Simulation summary

| crystal | symmetry | case | functional | result |
|---|---|---|---|---|
| SrIrZnSn | R3m, no. 160 | (11-20)-oriented surface, film 6.6 angstroms in thickness | HSE06 | work function 3.3 eV |
| CaNiN | P42/mmc | P substituting for N, 1 in 8 | HSE06 | density of states within about 0.4 eV of the Fermi level 0.337 states/eV per atom |
| InCrS3 | Cmc21, no. 36 | 2D sheet, 2 layers thick | rVV10 | largest spin moment on one atom 2.830 μB |
| LaGaSe2 | C2 | neutral Se-on-Ga antisite, 32-atom cell | HSE06 | calculated widest gap near the Fermi level 0.232 eV; calculated gap between filled and empty levels 0.000 eV |